Simulation summary

Task: estimate the r2SCAN result for Ca2IrH6 (calcium iridium hydride) (space group No. 225).
Answer: cell volume per atom 10.5 Å^3/atom

Task: estimate the r2SCAN result for LaOsH9 (lanthanum osmium hydride) (space group No. 187).
Answer: magnetic moment 0.00 μ_B/atom

Task: estimate the r²SCAN+rVV10 result for PbSnCl2 (lead tin chloride) (space group No. 166).
Answer: magnetic moment 0.00 μ_B/atom

Task: estimate the r2SCAN result for V3BeN (vanadium beryllium nitride) (space group No. 63).
Answer: ρ(300 K) for 8 nm × 8 nm wire from r2SCAN 52.1 μΩ cm

Task: estimate the HSE06 result for CuAc2CsTeS3 (space group No. 63).
Answer: calculated Eg (direct) 2.57 eV

Q: What does r²SCAN+rVV10 give for TlPd2S3 (thallium palladium sulfide) (space group No. 166)?
A: The cell volume per atom is 21.3 Å^3/atom.

Task: estimate the r2SCAN result for the Ca-Tl compound CaTl2 (space group No. 194).
Answer: r2SCAN electron-phonon resistivity at 300 K in the lowest-resistivity direction 43.07 μΩ cm, r2SCAN electrical resistivity anisotropy ratio (max/min) 1.2, r2SCAN electron-phonon resistivity at 77 K in the Ziman approximation 10.32 μΩ cm, phonon-limited temperature coefficient of resistivity α (r2SCAN, 300 K) 0.34 % per K, Drude relaxation time at 300 K (r2SCAN) 12.3 fs and Drude plasma frequency calculated with r2SCAN 2.96 eV

Task: estimate the r2SCAN result for Cd3TeO6 (space group No. 146).
Answer: me* 0.22 m0